DFT results

Crystal & Space group & Functional & Result \\
\hline
Pa$_{7}$Te & Fm$\bar{3}$m & DFT-r2SCAN & Pa–Pa nearest-neighbor distance 3.26 Å; minimum Pa–Te interatomic distance 3.26 Å \\
Zn(VO)2(PO4)2 & Fdd2 & r2SCAN+U & minimum P–O interatomic distance 1.52 Å; minimum V–O interatomic distance 1.64 Å; minimum Zn–O interatomic distance 2.19 Å \\
La$_{3}$GaSn$_{6}$ & Cmmm & DFT-r2SCAN & Sn–Sn nearest-neighbor distance 2.95 Å; minimum La–Ga interatomic distance 3.23 Å; minimum La–Sn interatomic distance 3.33 Å \\
SrLaY$_{2}$Fe & P4/mmm & DFT-r2SCAN & minimum La–Fe interatomic distance 2.74 Å; minimum Y–Fe interatomic distance 2.79 Å; minimum Sr–Y interatomic distance 3.91 Å \\
TiTa2Au & P4mm & DFT-r2SCAN & Ta–Ta nearest-neighbor distance 2.79 Å; minimum Ti–Ta interatomic distance 2.81 Å; minimum Ti–Au interatomic distance 2.82 Å \\
CsPu$_{2}$Cl$_{5}$ & Immm & r2SCAN+rVV10 & minimum Pu–Cl interatomic distance 2.84 Å; minimum Cs–Cl interatomic distance 3.58 Å \\
Mg30CoCrO32 & P4/mmm & r2SCAN+U & minimum Cr–O interatomic distance 1.97 Å; minimum Mg–O interatomic distance 2.01 Å; minimum Co–O interatomic distance 2.19 Å \\
Y$_{2}$NiAlSi & Imm2 & DFT-r2SCAN & minimum Ni–Si interatomic distance 2.38 Å; minimum Ni–Al interatomic distance 2.55 Å; minimum Y–Ni interatomic distance 2.94 Å \\